formula  symmetry  experiment  theory  result
LaRh  Cmcm  formation enthalpy -113 kJ/mol (298 K, high temperature calorimetry)  RPBE  formation energy per atom -0.7 eV per atom
B19 TiPd  Pmma  -  optB86b-vdW  m_spin(Ti) 0.00 Bohr magnetons